Calculated properties

When an O atom (bonded to 1 In, 1 Ga and 1 Zn; 3.03 Å from the defect) at an O vacancy holding one H (charge +1; as H on metal; the missing O was bonded to 1 In and 3 Zn; nearest metals Zn at 1.9 Å, Zn at 2.0 Å, In at 2.0 Å, Zn at 2.8 Å and Zn at 3.3 Å) in amorphous InGaZnO4 is calculated with r²SCAN (remark: not checked against measurements; a learned potential made the glass; includes a lasting rearrangement of the glass; without the cell's charged background, about 0.2 eV higher per unit of positive charge; with the core hole its sign may differ), the O 1s binding energy shift in the initial-state approximation, relative to the O mean in the pristine film is 0.18 eV and the O 1s binding energy shift in the initial-state approximation, relative to the same atom without the defect is 0.17 eV.